TlScS2 (P63/mmc) / r²SCAN+rVV10 / atomic volume 22.8 Å^3/atom
HfSnO3 (R3m, #160) / r2SCAN / calculated density 7.99 g/cm³ / energy relative to competing phases 142 meV/atom